Simulation summary

Task: estimate the DFT (r2SCAN) result for MnCo [Cmmm].
Answer: bulk modulus 137 GPa